Computed values

Formula & Space group & Case & Method & Remark & Result \\
\hline
ordered Ta0.4375Nb0.5625 & No. 221 & neutral Nb monovacancy (V_{Nb}) (next to 1 Nb and 7 Ta), 32-atom supercell, Nb-rich conditions & DFT-PBEsol & - & E_f 3.15 eV \\
Hf6Ga2N & Fm-3m & - & PET-OMat-S (machine-learned potential) & - & Poisson's ratio (Voigt–Reuss–Hill average) 0.359; longitudinal sound velocity v_l (polycrystalline) 3.908 km s⁻¹; S-wave velocity of the polycrystalline material 1.835 km s⁻¹; Debye characteristic temperature from elastic data 232.5 K \\
NiRh4La2As3 & No. 21 & Pb substitutional on As (Pb_{As}) (4-fold site), site fraction 1/9 & PBEsol+DMFT & - & maximum long-time d-shell magnetic moment in the paramagnetic phase 0.344 μB; highest instantaneous on-site magnetic moment of the d electrons 1.218 μB \\
CoNiGeSi & Pmm2 & - & PET-OMat-S (machine-learned potential) & doubtful: it relaxed to a cell whose proportions differ from the given one's by over 8%; without LO-TO splitting & highest Γ-point phonon frequency 342 cm⁻¹ \\
V2CdBr6 & - & neutral Br vacancy (next to 3 V) in a sheet, 27-atom cell, from the pure elements & MACE-MPA-0 (machine-learned potential) & not the ground state & E_f 3.40 eV \\
MnPdTe2 & R3m & - & hybrid DFT (HSE06) & - & electronic DOS in a window of about ±0.2 eV centered on the Fermi energy 0.363 states/eV per atom; spin polarisation near the Fermi level 21.59 %; maximum local spin moment 4.344 μB \\
AuNa3O2 & No. 136 & Cd substitutional on Au (Cd_{Au}), site fraction 1/8 & hybrid DFT (HSE06) & - & computed largest eigenvalue gap in the neighborhood of the Fermi level 1.600 eV; computed occupied-unoccupied gap 1.075 eV; total spin moment m_s of the cell 1 μB; maximum local spin moment 0.138 μB \\
ScNi2Pt2Au & Imm2 & - & DFT (r2SCAN) & - & Debye characteristic temperature from elastic data 322.6 K \\
FeSc6Se2(10-10) slab & No. 189 & film thickness 6.3 Å & vdW-DF3-opt2 & doubtful: it includes the strain energy of another functional's geometry & E_surf 0.94 J/m^2 \\
GaIrSrO6 & No. 149 & - & HSE03 & - & electronic DOS in a window of about ±0.4 eV centered on the Fermi energy 0.183 states/eV per atom \\
Hf3ZrN2 & P-3m1 & Mo substituting for Zr, 1 in 6 & DFT-PBEsol & - & electronic DOS in a window of about ±0.4 eV centered on the Fermi energy 0.656 states/eV per atom \\
Pt2Si3 & P63/mmc & - & DFT (r2SCAN) & - & electronic DOS in a window of about ±0.4 eV centered on the Fermi energy 0.253 states/eV per atom \\
NiPdSb(110) slab & No. 216 & film thickness 10.4 Å & WC & - & electronic DOS in a window of about ±0.2 eV centered on the Fermi energy 0.761 states/eV per atom \\
ScHf2N3 & P-3m1 & - & PET-OMat-S (machine-learned potential) & - & volume 11.6 Å3/atom \\
Ti3Ba2Se8(110) slab & No. 12 & film thickness 19.8 Å & DFT (r2SCAN) & - & mean nearest-neighbour distance 2.593 Å; film thickness t from the outermost nuclear positions 18.12 Å; smallest interatomic separation 2.385 Å \\
RhNaF6(001) slab & No. 225 & film thickness 12.5 Å & hybrid DFT (HSE06) & - & E_vac − E_VBM 9.47 eV \\